Calculated properties

Task: estimate the a search for surface states (r2SCAN) result for CdPSbSr$_{2}$ (Cmc2$_{1}$, No. 36).
Answer: computed extent of unoccupied surface states into the band gap 0.00 eV, computed energy by which filled surface states extend into the bandgap 0.00 eV and computed portion of the bandgap spanned by surface states 0.00 eV

Task: estimate the RPBE result for a Ca$_{5}$Ge$_{3}$(112) slab (I4/mcm, No. 140).
Answer: H adsorption energy (RPBE) -0.62 eV

Q: What does DFT (r2SCAN) give for sodium indium tungstate (P2/c, No. 13)?
A: The magnetic moment is 0.00 μB/atom.

Task: estimate the DFT (r2SCAN) result for BPrRu$_{2}$ (Pnma, No. 62).
Answer: mass density 9.25 g cm⁻³, formation energy ΔE$_{cp}$ relative to the most competing phases 76 meV per atom and total DOS at the Fermi energy 0.40 per eV per atom

Q: What does DFT (r2SCAN) give for the (211) surface of RuO2 (Pa-3)?
A: The E$_{surf}$ is 1.74 J/m2.

Task: estimate the DFT (r2SCAN) result for a Lu$_{7}$O$_{32}$RuY$_{8}$(130) slab (Cm, No. 8).
Answer: E$_{surf}$ 1.06 J/m2

Q: What does DFT (r2SCAN) give for CuAlSnSe4 (I-4)?
A: The bulk modulus B$_{0}$ is 39 GPa.

Q: What does hybrid DFT (HSE06) give for CsHoS$_{4}$Si (P2$_{1}$2$_{1}$2$_{1}$, No. 19) (remark: 4f levels left out)?
A: The computed smallest direct band-gap energy E$_{g}$,dir is 4.01 eV.

Q: What does DFT (r2SCAN) give for interstitial B in Ga2MoO6 (P42/mnm)?
A: The lattice volume expansion due to a single boron interstitial is 6.9 Å3 and the M$_{tot}$(host cell + one B atom) − M$_{tot}$(host cell) is 2.93 μB.

Q: What does DFT (r2SCAN) give for a CdGe$_{2}$Sc$_{2}$(100) slab (P4/mbm, No. 127)?
A: The E$_{surf}$ is 1.14 J/m2.

Task: estimate the DFT (r2SCAN) result for an isolated Ca solute atom in BN$_{4}$Zr$_{5}$ (I4/m, No. 87).
Answer: heat of solution of calcium on the zirconium sublattice 1.02 eV, enthalpy of solution of Ca substituting for Zr at the solubility limit 1.02 eV and Ca_Zr defect relaxation volume ΔV$_{rel}$ 3.5 Å3

Q: What does r2SCAN+rVV10 give for a Br$_{4}$RbY(331) slab (C2/c, No. 15)?
A: The E$_{surf}$ is 0.15 J/m2.

Task: estimate the DFT (r2SCAN) result for N$_{4}$ScZr$_{3}$ (Pm-3m, No. 221).
Answer: elongation of the equilibrium crystal shape 1, equilibrium morphology flatness 1, fraction of the Wulff shape covered by the predominant {hkl} family 100 %, Wulff-averaged surface energy 1.542 J/m2, formation energy ΔE$_{f}$ for a 5 nm crystallite -1.854 eV atom⁻¹ and sphericity (Wulff construction) 0.81

Q: What does DFT (r2SCAN) give for the point defect Mg$_\text{i}$ in orthorhombic lanthanum indate?
A: The voltage on addition of one Mg atom is -1.35 V, the lattice volume expansion due to a single magnesium interstitial is 27.0 Å3 and the M$_{tot}$(host cell + one Mg atom) − M$_{tot}$(host cell) is 0.00 μB.

Q: What does DFT (PBEsol) give for Cd$_{9}$Mg$_{2}$Sr (I4$_{1}$/amd, No. 141)?
A: The mass density is 7.12 g cm⁻³, the formation energy ΔE$_{cp}$ relative to the most competing phases is -4 meV per atom and the total DOS at the Fermi energy is 0.26 per eV per atom.

Task: estimate the r2SCAN+rVV10 result for Al$_{7}$O$_{48}$Si$_{16}$Tl (P1, No. 1).
Answer: bulk modulus B$_{0}$ 62 GPa